With HSE06, we obtain for CeUO5 (C2/c, No. 15) a calculated bandgap of 3.17 eV.
With r2SCAN, we obtain for BaAu5Ga3 (Cmcm, No. 63) a ⟨V_Bader⟩(Ba) of 27.1 Å³, a ⟨V_Bader⟩(Au) of 23.4 Å³ and a ⟨V_Bader⟩(Ga) of 14.8 Å³.
With r2SCAN, we obtain for ScMgAu4Al2 (R-3m, No. 166) an ωp of 5.88 eV, a Fermi-surface rms average of vF of 7.81 ×10⁵ m/s, a ρλ of 12.1 ×10⁻¹⁶ Ω m², a lowest plasma frequency ωp of 5.66 eV, a maximum plasma energy ħω_p of 6.30 eV and an electrical resistivity times electron mean free path (ρ·λ) for transport along the best axis of 10.6 ×10⁻¹⁶ Ω m².
Calculations on W5RhIr6 (Immm, No. 71) with r2SCAN yield a DOS at the Fermi level of 0.50 per eV per atom.
Calculations on Rb2AgInCl6 (R-3) with HSE06 yield a calculated bandgap of 2.61 eV.
Calculations on UAs (Pm-3m, No. 221) with r2SCAN yield a mean Bader charge on uranium atoms of 1.27 e and a mean Bader charge on arsenic atoms of -1.27 e.
With r2SCAN, we obtain for Au2GaBi (C2/m, No. 12) an Au 5d PDOS at EF (states/eV/Au atom) of 0.091, a Ga 4s PDOS at EF (states/eV/Ga atom) of 0.10, a Ga 4p PDOS at EF (states/eV/Ga atom) of 0.43, a Bi 6s PDOS at EF (states/eV/Bi atom) of 0.029 and a Bi 6p PDOS at EF (states/eV/Bi atom) of 0.61.
Calculations on CaRuF6 (R-3, No. 148) with r2SCAN yield a mean Bader charge on calcium atoms of 1.72 e, a mean Bader charge on ruthenium atoms of 2.25 e and a mean Bader charge on fluorine atoms of -0.66 e.
With r2SCAN+rVV10, we obtain for Sr4HfP4 (P-43n, No. 218) a cell volume per atom of 28.8 A^3/atom.
With r2SCAN+U, we obtain for K2RhPu3O12 (P1, No. 1) a magnetic moment at the Rh site of -0.18 μB.
Calculations on NbRhAu (I4mm) with r2SCAN yield a Nb–Rh nearest-neighbor distance of 2.68 Å and a Rh–Au nearest-neighbor distance of 2.77 Å.
Calculations on Au2PtIn (P4/mmm, No. 123) with r2SCAN yield a mean imaginary part of the interband dielectric function from 800 to 2500 nm of 17.
Calculations on V(SO4)2Cl (C2/m, No. 12) with r2SCAN+rVV10 yield an energy above the convex hull of 111 meV per atom, a cohesive energy of the solid of 4.39 eV per atom and a density of 2.84 g/cc.
Calculations on BaGaN (C2/m) with r2SCAN yield a mean Bader charge on barium atoms of 1.32 e, a mean Bader charge on gallium atoms of -0.58 e and a mean Bader charge on nitrogen atoms of -0.74 e.
Calculations on TbMg (Pm-3m, No. 221) with r2SCAN yield an unscreened Drude plasma frequency ħω_p of 3.79 eV, a first (lowest) plasmon energy of 4.71 eV, a spectral width of the transmission window above the plasmon of 0.00 eV, a plasmonic figure of merit −ε′/ε″ at 633 nm of 0.09, a total solar absorptance of an opaque surface of 43 % and a T_lum (film thickness 10 nm) of 26 %.
Calculations on Mo3S3I (R-3, No. 148) with r2SCAN yield a Mo 4d PDOS at EF (states/eV/Mo atom) of 0.90, a S 3p PDOS at EF (states/eV/S atom) of 0.37 and an I 5p PDOS at EF (states/eV/I atom) of 0.11.
With r2SCAN, we obtain for La6Pd5Pt (Immm, No. 71) a (ρλ)_max (worst transport axis) of 12.6 ×10⁻¹⁶ Ω m².
Calculations on Ta2CTe2 (R-3m) with r2SCAN+rVV10 yield a DOS(EF) (with SOC) of 0.22 per eV per atom.
Calculations on Ca4Pd5P5 (Cmcm) with r2SCAN yield a (ρλ)_max (worst transport axis) of 40.1 ×10⁻¹⁶ Ω m².
Calculations on BaAu6Ga (R-3m) with r2SCAN yield an ε2 at 0.5 eV excluding the intraband (Drude) term of 79, an ε2 at 0.75 eV excluding the intraband (Drude) term of 49, an ε2 at 1 eV excluding the intraband (Drude) term of 32, an ε2 at 1.25 eV excluding the intraband (Drude) term of 21, an ε2 at 1.5 eV excluding the intraband (Drude) term of 20 and an ε2 at 2 eV excluding the intraband (Drude) term of 19.
Calculations on Ca6Si5N2 (Pmmn, No. 59) with r2SCAN yield a Si–N nearest-neighbor distance of 1.74 Å, a Ca–N nearest-neighbor distance of 2.29 Å, a smallest silicon–silicon separation d_min of 2.39 Å and a Ca–Si nearest-neighbor distance of 2.90 Å.
With r2SCAN shifted to the HSE06 gap, we obtain for LiScCoSb (F-43m, No. 216) an α_direct at λ = 589 nm of 38 per μm and an ideal solar cell efficiency for a 0.5 μm thick absorber with direct absorption only of 22.7 %.
With r2SCAN, we obtain for Hf2Fe3Al (P63/mmc, No. 194) an absolute local spin moment on Fe including SOC of 2.21 μB.
With r2SCAN+rVV10, we obtain for CsRbSnF4 (I4mm, No. 107) a cell volume per atom of 22.8 A^3/atom.